DFT results

* NH2 on O-precovered Ru(10-15) (8.9 O/nm²), surface cell area 1.35 nm²: RPBE//rev-vdW-DF2 (remark: the same calculation in rev-vdW-DF2 missed its lab check on clean surfaces; the layer rearranges into a higher form than its reference, and a lower one may exist; the search may have missed a lower arrangement of the layer) formation energy w.r.t. NH3(g) + H2(g) -0.51 eV, ΔE_ads relative to the clean surface (positive = weaker adsorption) 0.32 eV